Calculated properties

clean (110) surface of molybdenum, reaction MoCl5 → MoCl5* (between the inhibitors) at a full inhibitor layer of butylamine (bound by BuNH2 → C4H10N* + ½ H2; 5.9 per nm²), 1.54 nm² supercell, gas pressure 10 Pa / transition-state theory on optB88-vdW//r²SCAN+rVV10 (remark: not checked against measurements; each molecule is taken to wait as the bound ion; from a constrained structure, not a true saddle; the adsorbed precursor is ionized, so this holds only at about one per cell; the inhibitors move aside, over an unknown barrier; the top may be a constrained point on the way into the layer; with estimated vibrations) / log10 of the net rate per site in s⁻¹, ignoring competing reactions (250 °C): -12.0 / log10 of the net rate per site in s⁻¹, ignoring competing reactions (400 °C): -8.8 / log10 of the net rate per site in s⁻¹, ignoring competing reactions (550 °C): -7.3
Si(111) slab with H surface coverage of 11.7 atoms per square nanometre, built from the bare (2×2) surface with adatoms and rest atoms, removal of one surface atom as SiH3(g), 1.53 nm^2 surface supercell / r²SCAN+rVV10 (remark: not checked against measurements; a rebuilt layer, which a real surface needn't reach; an upper bound) / removal energy (at the easiest site found, with any ligands taken from the surface): 3.01 eV
the aqueous cleavage of the Si-N bond of Si(NHSiH3)(NH2)2-NHSiH3 (a cluster model of silicon nitride) by OH⁻, 3 further explicit waters, etchant at 1 mol/L, associative path / r²SCAN-D4/SMD//B3LYP-D4 (remark: this method missed its lab check; the change with temperature is unreliable; ωB97M-V's Si-N barriers are far below those from measured etch rates) / log10 of the Eyring rate per bond in s⁻¹ (80 °C, 1 mol/L of etchant): 3.0
polar orthorhombic (Pca21) Hf0.5Zr0.5O2 with La on 6.25% of the cation sites and compensating vacancies on 1.56% of the O sites, (001) film at -1% biaxial strain, one quasi-random Hf15Zr15La2O63 cell, uniform polarization reversal through the tetragonal structure / HSE06 on r²SCAN+rVV10 geometries (remark: not checked against measurements; the tetragonal structure is distorted) / switching barrier: 55.2 meV per formula unit
gaseous [BMe2F]2 / PBE0-D3(BJ) / B-C distance (centre to ligand): 1.560 Å / B-F distance (centre to ligand): 1.345 Å / intrinsic atomic orbital charge on the central B: 0.63 e / Bader charge on the central B: 2.17 e / distance between the two central atoms: 3.413 Å
bare TaC(100) slab, recoil ejection of C from the surface, carbon at the very top of the slab, attached through 5 C–Ta bonds, recoiling perpendicularly outward, 0 K, 0.79 nm² cell / r²SCAN molecular dynamics (remark: not checked against measurements) / outward kinetic energy left to the C once it has escaped (estimated after a recoil of 9.255 eV): 0.31 eV / outward kinetic energy left to the C once it has escaped (estimated after a recoil of 12.66 eV): 3.72 eV
tantalum disilicide (TaSi2) (space group P6222, No. 180), W interstitial defect / optB86b-vdW on r²SCAN geometries (remark: not checked against measurements) / solution energy (against bulk W): 5.37 eV
PdMg2La (space group Cmcm, No. 63), r2SCAN cell and atomic positions, with b > c > a / HSE06 + Boltzmann transport with a constant mean free path (remark: the same calculation in r2SCAN missed its lab check; the mean Hall coefficient's sign depends on the scattering that is assumed; so anisotropic that a polycrystal's value can lie far from the mean) / ordinary weak-field Hall coefficient at 295 K (negative if electron-like) (field along a): 10.4 ×10⁻¹⁰ m³/C / ordinary weak-field Hall coefficient at 295 K (negative if electron-like) (field along b): -1.32 ×10⁻¹⁰ m³/C / ordinary weak-field Hall coefficient at 295 K (negative if electron-like) (field along c): -3.15 ×10⁻¹⁰ m³/C / ordinary weak-field Hall coefficient at 295 K (negative if electron-like) (averaged over directions): 1.98 ×10⁻¹⁰ m³/C
AlNiZr (space group P-62m, No. 189), r²SCAN geometry / r²SCAN + Boltzmann transport with a constant relaxation time (remark: this method missed its lab check on Hall coefficients for a constant mean free path; so anisotropic that a polycrystal's value can lie far from the mean) / ordinary weak-field Hall coefficient at 295 K (negative if electron-like) (field along a): -2.21 ×10⁻¹⁰ m³/C / ordinary weak-field Hall coefficient at 295 K (negative if electron-like) (field along c): 48.5 ×10⁻¹⁰ m³/C / ordinary weak-field Hall coefficient at 295 K (negative if electron-like) (averaged over directions): 14.7 ×10⁻¹⁰ m³/C
SiMe3(NMe2) adsorbed on TiN(111), with a full layer of O in the places of the next N, adsorbed as the whole molecule, 1.08 per square nanometre / RPA@PBEsol//r²SCAN+rVV10 (remark: not checked against measurements; an idealized termination; a bond of the surface opens) / adsorption energy (negative if bound): -1.13 eV
gaseous MoCl(NCMe), name: (acetonitrile)chloromolybdenum / ωB97X-D3(BJ) (remark: a ground state's spin is unsure) / zero-point energy: 1.306 eV / lowest harmonic wavenumber: 45 cm-1 / highest harmonic wavenumber: 3168 cm-1
Ni substituting for Al at the Σ5 (210)[001] symmetric tilt grain boundary in CsCl-type NiAl, 5.45 solute atoms per nm² / PBEsol + Landauer transport (remark: the same calculation in r2SCAN missed its lab check on pure metals' clean boundaries; may not be converged) / specific resistance added to the clean boundary's: 0.258 fΩ m² / specific resistance: 1.04 fΩ m² / mean electron reflection probability: 51.5 % / Landauer conductance per area: 0.4952 ×10¹⁵ S/m²
thermal ALD of RhAl on Al/Rh-terminated RhAl(110) from Rh(acac)3, then AlCl3, then H2, doses: 10 Pa for 2 s then 100 Pa for 10 s then 100 Pa for 10 s, with 5 s purges, acac: acetylacetonate / a mean-field microkinetic model on rev-vdW-DF2 (worse than guessing on published processes) (remark: this model missed its lab check; the model has no sink for the precursor's carbon, so any that stays limits growth; no growth of RhAl, with solid Al2O3 favoured; that may be false, as this functional puts deposition too far uphill) / net Al growth per cycle (100 °C): 0.00 atoms/nm² / net Rh growth per cycle (100 °C): 0.00 atoms/nm² / net Al growth per cycle (300 °C): 0.00 atoms/nm² / net Rh growth per cycle (300 °C): 0.00 atoms/nm² / net Al growth per cycle (400 °C): 0.065 atoms/nm² / net Rh growth per cycle (400 °C): 0.065 atoms/nm²
reaction Ru(cyclo[C(CH2CH2)CHCHCHCH])(EtCp)* → Ru(EtCp)* + cyclo[C(CH2CH2)CHCHCHCH]* on Ru(10-11) / harmonic transition-state theory on rev-vdW-DF2 (remark: this method missed its lab check on barriers) / log10 of the forward rate constant in s⁻¹ (200 °C): 10.4 / log10 of the forward rate constant in s⁻¹ (300 °C): 10.8 / log10 of the forward rate constant in s⁻¹ (400 °C): 11.2 / log10 of the backward rate constant in s⁻¹ (300 °C, per site at unit coverages): 3.9
3C-silicon carbide, substitutional Zr on the C site, 1×10²⁰ cm⁻³ defects in the +2 charge state, Zr displaced on relaxation into an interstitial–vacancy-like pair, without phonon–carrier scattering / HSE06 (partly with r²SCAN force constants) + T-matrix and Boltzmann transport (remark: the same calculation in r2SCAN missed its lab check on dopants that give free carriers; the defect's scattering is probably a little low; may not be converged in the phonon mesh; from a small supercell, whose images affect the defect strongly) / reduction of the lattice thermal conductivity at 300 K: 71 % / added thermal resistivity at 300 K: 4.4 m K/kW
O_i in a-In-Ga-Zn-O (In:Ga:Zn = 2:1:1), mean value over the sites / HSE06 hybrid DFT (remark: a learned potential made the glass; not checked against measurements, and a related check on crystals missed) / transition level above valence band (0/-2): 1.48 eV
amorphous InGaZnO4 (cooled at 270 K/ps), Zn atom (bonded to 4 O at 1.94 to 2.14 Å), defect-free, quenched sample 3 / r2SCAN meta-GGA (remark: such values missed their lab check; a learned potential made the glass) / quadrupole coupling C_Q of ⁶⁷Zn: 16.4 MHz / field-gradient asymmetry η: 0.30
CuAl2 (space group I4/mcm), Ta on Cu's site, rich limits set by the pure elements or spontaneous vacancies, ignoring other compounds / r2SCAN meta-GGA (remark: not checked against measurements) / solution energy (Cu-rich, Ta from bulk Ta): 2.17 eV / solution energy (Al-rich, Ta from bulk Ta): 1.69 eV
the transition state of the gas-phase reaction RuO4 + SiH3NHSiH3 → RuO3(N(SiH3)2)(OH), singlet path; second reactant: a molecular model of an imide bridge; surface modeled: silicon nitride / ωB97X-D3(BJ) (remark: spin-contaminated) / magnitude of the imaginary frequency: 1501 cm-1 / total Hirshfeld charge on the first reactant's atoms: 0.06 e / magnitude of the net spin population on the first reactant's atoms: 0.16
silicon vacancy close to the Si(001)/Si4O5N2 interface, 8.9 Å past interface 2 into silicon, position bonded to 4 Si, electron chemical potential at the Si VBM, atomic chemical potential from Si / HISS (remark: one site in one model; the defect moves or rebonds away from this site; not checked against measurements) / formation energy (charge -2): 7.00 eV
EtNH2 adsorbed on β-Si3N4(0001) with 6.0 NH2 and 6.0 NH per nm², coverage 0.67 per nm², intact / r²SCAN+rVV10 / deformation energy of the surface: 0.01 eV / deformation energy of the adsorbate: 0.00 eV / interaction energy of the deformed adsorbate and surface: -0.41 eV / nonlocal dispersion term of the adsorption energy: -0.19 eV
amorphous In-Ga-Zn oxide (In:Ga:Zn = 2:1:2), mean spectrum of 8 random O atoms, defect-free, quenched sample 2, 1 eV broadening, energy scale calibrated to ZnO's measured peak / r²SCAN with half a core hole (remark: not checked against measurements; a learned potential made the glass) / peak cross-section of the O K-edge absorption (1st of 3 peaks): 0.96 Mb / peak cross-section of the O K-edge absorption (2nd of 3 peaks): 0.98 Mb / peak cross-section of the O K-edge absorption (3rd of 3 peaks): 0.81 Mb
bare, unpassivated (001) surface of the C54 polymorph of TiSi2, surface Ti atom (bonded to H and 7 Si, and to N and Si of the adsorbate; 0.1 Å above the adsorbate-free surface's top heavy atom) beside reacted trisilylamine (split into H8NSi3 (on Si and Ti) and H (on Si and Ti)), adsorption density 0.64 nm⁻² / r²SCAN ΔSCF on r²SCAN+rVV10 geometries (remark: its lab check passed, but had no case like this; the thin slab distorts; the surface is metastable, as it has a lower form; its calibration, in a metal, may not carry over; other products may be lower) / core-level Ti 2p3/2 binding energy (from the Fermi level, calibrated to one measured line): 453.98 eV
carbon-doped oxide (SiCOH) with one CH3 per Si (amorphous Si22C22O33H66 model), reaction Si-CH3 + H2O → Si-OH + CH4 of one molecule with one Si-CH3 bond, one bond chosen for a low TS, 1.84 Å long, coordination 3 O + 1 C at the attacked Si and 3 H + 1 Si at the leaving C, angles to the bond at that C 111°, 111°, 112° / r²SCAN+rVV10 (remark: the glass is a bond-switching model) / theoretical gap of the cell at Γ (before the molecule comes): 5.89 eV / theoretical gap of the cell at Γ (with the molecule beside it, before it reacts): 5.83 eV / theoretical gap of the cell at Γ (at the transition state): 5.09 eV / theoretical gap of the cell at Γ (in the product): 5.93 eV